Calculated properties

crystal & space group & system & theory & result \\
\hline
MgCd₃O₄ & Amm2, no. 38 & substitutional antimony impurity at the magnesium site, 1 in 4 & r2SCAN & lattice parameter a 3.657 Å; lattice parameter b 8.531 Å; c 8.240 Å; mean dopant–neighbour distance over the 4 closest atoms 2.108 Å; relative variation of the volume per atom 1.277 % \\
ThRu2 & I41/amd & Ba substituting for Th, under +1% of biaxial strain in the (001) plane, 12.5% Ba & PBEsol & lattice parameter a 5.406 Å; c 7.494 Å; mean dopant–neighbour distance over the 16 closest atoms 3.229 Å; relative variation of the volume per atom 0.833 % \\